DFT results

RhCuAl<sub>4</sub> (I422), (100) slab, 6.0 Å film | PBEsol | average nearest-neighbour interatomic distance 2.463 Å | geometric slab thickness excluding atomic radii 4.804 Å | closest atom–atom distance 2.440 Å
RuFe<sub>2</sub>Ni (P4/mmm), (110) slab, 4.2 Å film | PBEsol | average nearest-neighbour interatomic distance 2.432 Å | geometric slab thickness excluding atomic radii 2.457 Å | closest atom–atom distance 2.421 Å
LaYO<sub>3</sub> (lanthanum yttriate) (P3m1), (11-20) slab, 5.7 Å film | PBEsol | average nearest-neighbour interatomic distance 2.198 Å | geometric slab thickness excluding atomic radii 4.403 Å | closest atom–atom distance 2.060 Å
HfTa<sub>3</sub> (Cmmm), (010) slab, 7.1 Å film | PBEsol | average nearest-neighbour interatomic distance 2.817 Å | geometric slab thickness excluding atomic radii 4.987 Å | closest atom–atom distance 2.750 Å
PbSn<sub>4</sub>Te<sub>5</sub> (I4/mmm), (110) slab, 9.7 Å film | PBE | average nearest-neighbour interatomic distance 3.132 Å | geometric slab thickness excluding atomic radii 6.496 Å | closest atom–atom distance 3.072 Å
Ga<sub>2</sub>AuBi<sub>3</sub> (P6/mmm), (11-20) slab, 10.9 Å film | PBEsol | average nearest-neighbour interatomic distance 2.894 Å | geometric slab thickness excluding atomic radii 8.495 Å | closest atom–atom distance 2.795 Å
ordered Ga<sub>0.4</sub>Al<sub>0.6</sub>As (Cm), (11-20) slab, 8.0 Å film | r²SCAN | average nearest-neighbour interatomic distance 2.432 Å | geometric slab thickness excluding atomic radii 6.514 Å | closest atom–atom distance 2.419 Å
TaW, (100) film, about 8 Å thick, with V for the outermost Ta | PBE | average nearest-neighbour interatomic distance 2.676 Å | vertical height h between the lowest and highest atoms 6.001 Å | distance from a substituent to the closest unsubstituted atom of the slab 2.643 Å
LiAg<sub>2</sub>Ge (Fm-3m), (110) slab, 9.1 Å film | PBE | average nearest-neighbour interatomic distance 2.736 Å | geometric slab thickness excluding atomic radii 7.075 Å | closest atom–atom distance 2.704 Å
HfNiSi2 (Pmn21), (100) surface, 7.7 Å film | PBEsol | average nearest-neighbour interatomic distance 2.405 Å | geometric slab thickness excluding atomic radii 6.032 Å | closest atom–atom distance 2.277 Å
InAl<sub>5</sub> (C2/m), (010) slab, 9.1 Å film | PBE | average nearest-neighbour interatomic distance 2.835 Å | geometric slab thickness excluding atomic radii 7.140 Å | closest atom–atom distance 2.814 Å
Ba2IrO4, (001) film, about 13 Å thick (on the ordered crystal's own axes), with Pb for the outermost Ba | LDA | average nearest-neighbour interatomic distance 2.157 Å | vertical height h between the lowest and highest atoms 10.37 Å | distance from a substituent to the closest unsubstituted atom of the slab 2.581 Å
ScAlO<sub>3</sub> (scandium orthoaluminate) (R-3), (11-20) slab, 7.5 Å film | r²SCAN | average nearest-neighbour interatomic distance 1.883 Å | geometric slab thickness excluding atomic radii 6.792 Å | closest atom–atom distance 1.778 Å
ZrO<sub>2</sub> (zirconium(IV) oxide), (100) film, about 7 Å thick, with S for the outermost O | PBE | average nearest-neighbour interatomic distance 2.144 Å | vertical height h between the lowest and highest atoms 7.914 Å | distance from a substituent to the closest unsubstituted atom of the slab 2.439 Å
oldhamite (calcium monosulfide), (001) slab, 8.5 Å film | PBEsol | average nearest-neighbour interatomic distance 2.787 Å | geometric slab thickness excluding atomic radii 5.686 Å | closest atom–atom distance 2.753 Å
D019 Ti<sub>3</sub>Sn (P6<sub>3</sub>/mmc), (0001) slab, 4.7 Å film | PBEsol | average nearest-neighbour interatomic distance 2.727 Å | geometric slab thickness excluding atomic radii 2.968 Å | closest atom–atom distance 2.650 Å
Li<sub>2</sub>AgSn (Fm-3m), (110) slab, 8.9 Å film | LDA | average nearest-neighbour interatomic distance 2.785 Å | geometric slab thickness excluding atomic radii 7.769 Å
PtPdSi (I-4m2), (100) slab, 10.1 Å film | PBEsol | average nearest-neighbour interatomic distance 2.414 Å | geometric slab thickness excluding atomic radii 8.079 Å | closest atom–atom distance 2.385 Å
MgCdSe2 (P3m1), (11-20) surface, 8.6 Å film | PBE | average nearest-neighbour interatomic distance 2.568 Å | geometric slab thickness excluding atomic radii 6.975 Å | closest atom–atom distance 2.521 Å
Ti, (10-10) film, about 13 Å thick, with Co for the outermost Ti | PBE | average nearest-neighbour interatomic distance 2.596 Å | vertical height h between the lowest and highest atoms 9.357 Å | distance from a substituent to the closest unsubstituted atom of the slab 2.305 Å
SiHfO<sub>4</sub> (P4/nbm), (100) slab, 5.0 Å film | PBEsol | average nearest-neighbour interatomic distance 1.739 Å | geometric slab thickness excluding atomic radii 4.190 Å | closest atom–atom distance 1.665 Å
AlN (aluminium nitride) (Fm-3m), (110) slab, 8.6 Å film | PBEsol | average nearest-neighbour interatomic distance 1.944 Å | geometric slab thickness excluding atomic radii 7.078 Å | closest atom–atom distance 1.923 Å
B2 RuAl (Pm-3m), (110) surface, 12.6 Å film | r²SCAN | average nearest-neighbour interatomic distance 2.571 Å | geometric slab thickness excluding atomic radii 10.54 Å | closest atom–atom distance 2.564 Å
ilmenite NiTiO3 (R-3), (0001) surface, 9.2 Å film | PBE | average nearest-neighbour interatomic distance 1.871 Å | geometric slab thickness excluding atomic radii 7.810 Å | closest atom–atom distance 1.832 Å